At the DD-RSH-CAM + a hydrogenic model with r²SCAN's band mass level, Cl incorporated on the S sublattice in hexagonal CdS (remark: this method missed its lab check) shows a transition level above valence band (+1/0) of 2.78 eV and a transition level below conduction band (+1/0) of 0.03 eV. Measurements on CdS (P63mc) find a defect level below the conduction band of 32.7 meV (for Cl, donor).

According to HSE06, Mn incorporated on the Zn sublattice in ZnO (total magnetization (μB): 3 for q = +2, 4 for q = +1) has a transition level above valence band (+2/+1) of 0.18 eV and a transition level below conduction band (+2/+1) of 2.36 eV.

At the G₀W₀@r²SCAN + r²SCAN relaxation energies level, Rh incorporated on the Si sublattice in α-Si3N4 (Wyckoff position 6c, coordinated by 4 N at an average distance of 1.74 Å) (remark: less sure for a partly filled d or f shell; an unsure finite-size correction; the carriers may be the host's own; a charge may not be stable; the host's gap may be too narrow; not converged with the cell's size; not checked against measurements) shows a transition level above valence band (-4/-5) of 6.17 eV.

According to r2SCAN, S incorporated on the O sublattice in monoclinic HfO2 (ground-state configuration in each charge state) (remark: not checked against measurements) has a transition level above valence band (+2/0) of 1.23 eV, a pressure coefficient of the transition level's height above the valence band (+2/0) of -9 meV/GPa and a pressure coefficient of the transition level's depth below the conduction band (+2/0) of 15 meV/GPa.

At the G₀W₀@r²SCAN + r²SCAN relaxation energies level, interstitial P in rhombohedral YOF (R-3m) (remark: a lower state may be missing; an unsure finite-size correction; the host's gap may be too narrow; not converged with the cell's size; not checked against measurements) shows a transition level above valence band (+3/+1) of 4.02 eV.

According to HSE06, C incorporated on the Al sublattice in Al7BN8 (Cm) (chemically ordered alloy, 4b site, 4 N neighbors, mean bond length 1.90 Å) (remark: the host's gap may be too narrow; this method missed its lab check) has a transition level above valence band (+1/-1) of 3.40 eV and a transition level below conduction band (+1/-1) of 1.65 eV.

At the G₀W₀@r²SCAN + r²SCAN relaxation energies level, interstitial Ru in wurtzite BeO (P63mc) (remark: a lower state may be missing; less sure for a partly filled d or f shell; an unsure finite-size correction; the host's gap may be too narrow; not converged with the cell's size; not checked against measurements) shows a transition level above valence band (+3/+2) of 2.52 eV, a transition level above valence band (+2/+1) of 5.94 eV and a transition level above valence band (-2/-4) of 9.63 eV.

At the r2SCAN level, a complex of an O substitutional and a Ge substitutional in cubic diamond (C) (ground-state configuration in each charge state) shows a transition level above valence band (0/-1) of 3.01 eV, a pressure coefficient of the transition level's height above the valence band (0/-1) of 10 meV/GPa and a pressure coefficient of the transition level's depth below the conduction band (0/-1) of -5 meV/GPa.

According to HSE06, Au on Si's site next to Sb on Si's site in diamond cubic Si (Fd-3m) (net spin 2 μB at charge 0 and 1 μB at charge -1) (remark: the spin is unsure) has a transition level above valence band (0/-1) of 0.76 eV and a transition level below conduction band (0/-1) of 0.38 eV.

At the HSE06 level, a complex of N incorporated on the O sublattice and B incorporated on the Mg sublattice in MgO (ground-state configuration in each charge state) (remark: not checked against measurements) shows a transition level above valence band (0/-2) of 6.22 eV, a pressure coefficient of the transition level's height above the valence band (0/-2) of 40 meV/GPa and a pressure coefficient of the transition level's depth below the conduction band (0/-2) of 25 meV/GPa.

At the r²SCAN+rVV10 with HSE06 band edges + a polaron self-interaction correction level, In incorporated on the Ge sublattice in cristobalite-like GeSe2 (I-42d) (remark: may be too deep; this method missed its lab check) shows a transition level above valence band (0/-1) of 0.43 eV and a transition level below conduction band (0/-1) of 1.94 eV.

At the HSE06 level, Mn incorporated on the Sn sublattice in cassiterite (SnO2) (ground-state configuration in each charge state) (remark: not checked against measurements) shows a transition level above valence band (+1/0) of 0.28 eV, a pressure coefficient of the transition level's height above the valence band (+1/0) of -9 meV/GPa and a pressure coefficient of the transition level's depth below the conduction band (+1/0) of 64 meV/GPa.